H_i in a-In-Mg-Zn-O (In:Mg:Zn = 3:1:2), mean over sites by HSE06 (remark: a learned potential made the glass; probably too shallow; leaves out levels buried in the valence band, so may be too shallow) → filled Kohn-Sham level of H relative to the conduction band minimum (charge -1) -1.72 eV
interstitial H in non-crystalline Sn-Zn oxide of metal ratio Sn:Zn = 1:1, mean over 5 sites with 1 Sn + 1 Zn around the site by HSE06 (remark: a learned potential made the glass; probably too shallow; leaves out levels buried in the valence band) → filled Kohn-Sham level of H relative to the conduction band minimum (charge -1) -1.94 eV